DFT results

Pd8Te (I4/mmm) was studied in r2SCAN+rVV10, where its current spin polarization (I_maj − I_min)/(I_maj + I_min) equals 0.00 %, its root mean square Fermi velocity equals 3.36 10⁵ m/s, its ωp,min over all directions equals 4.23 eV, its resistivity–mean free path product equals 10.1 10⁻¹⁶ Ω m², its best-axis ρλ product equals 9.2 10⁻¹⁶ Ω m² and its (ρλ)_max (worst axis) equals 10.7 10⁻¹⁶ Ω m².